Computed values

Task: estimate the MACE-MPA-0 (machine-learned potential) result for Mg3Y2O6 (space group #160).
Answer: volume 14 Å³/atom

Task: estimate the HSE06 hybrid DFT result for TaW3Mo4Ru4Pt4 (space group #71) (-4.5% biaxial strain in the (001) plane).
Answer: density of states within about 0.4 eV of the Fermi level 0.506 states/eV per atom, energy relative to the unstrained cell 116.9 meV/atom and mean in-plane stress, positive in tension -30.01 GPa

Q: What does DFT (PBEsol) give for Sn2Si2CGe3 (space group Cmm2) (+4.5% shear strain between [001] and [010])?
A: The density of states within about 0.2 eV of the Fermi level is 0.226 states/eV per atom, the energy relative to the unstrained cell is 5.350 meV/atom and the shear stress is 1.747 GPa.

Task: estimate the r2SCAN+rVV10 result for LaNi3PtAl6 (space group #38).
Answer: density of states within about 0.4 eV of the Fermi level 0.407 states/eV per atom

Q: What does rVV10 give for C8H6N2O2Te4 (space group #2) (at 1.5 GPa)?
A: The volume is 13 Å³/atom.

Q: What does r2SCAN+rVV10 give for Mn5B6 (space group #65) (spins ferromagnetic) (remark: doubtful: it includes the strain energy of another functional's geometry)?
A: The formation energy is -0.4 eV/atom.

Q: What does r2SCAN meta-GGA give for Hf3TiP4 (space group P2/c)?
A: The density is 8.508 g/cm³, the mean distance to the nearest neighbour is 2.558 Å, the lattice constant a is 6.327 Å, the lattice constant b is 7.307 Å, the lattice constant c is 6.337 Å and the β of the conventional cell is 109.6 °.

Q: What does SCAN give for MgAg2SnTe4 (space group Ama2) (remark: doubtful: it includes the strain energy of another functional's geometry)?
A: The energy relative to the I-4 order is 3.809 meV/atom.

Task: estimate the rMS-RPBEl result for SnHfWS6 (space group #156) (remark: doubtful: it includes the strain energy of another functional's geometry).
Answer: formation energy -0.6 eV/atom

Task: estimate the r2SCAN meta-GGA result for Ba2PbAsBi (space group #36).
Answer: formation energy -1.0 eV/atom

Q: What does PBEsol+SOC give for LaNiO6Br (space group #149) (spins up-up-down)?
A: The largest spin moment on one atom is 1.536 μB, the largest orbital moment on one atom, in size is 0.100 μB and the energy relative to the parallel start is -25.38 meV per Ni atom.

Q: What does r2SCAN+SOC give for Cu4AgAl5 (space group P4/mmm) (+2.4% uniaxial strain along [110])?
A: The density of states within about 0.2 eV of the Fermi level is 0.294 states/eV per atom.

Task: estimate the r2SCAN meta-GGA result for rock-salt magnesium telluride (+1% uniaxial strain along [001], other dimensions held).
Answer: calculated band gap 0.9 eV
Experimentally, unstrained MgTe (phase not stated) has a band gap of 3.49 eV.

Q: What does r2SCAN meta-GGA give for FeNbO3 (space group #167)?
A: The formation energy is -2.1 eV/atom.

Task: estimate the OFR2 result for PdIn5 (space group #123).
Answer: density of states within about 0.2 eV of the Fermi level 0.385 states/eV per atom

Task: estimate the vdW-DF-cx result for Lu2AlNbO7 (space group #8) (+1.6% biaxial strain in the (001) plane).
Answer: hole mass (harmonic mean over directions) 3.711 m_e, energy relative to the unstrained cell 4.358 meV/atom and mean in-plane stress, positive in tension 3.062 GPa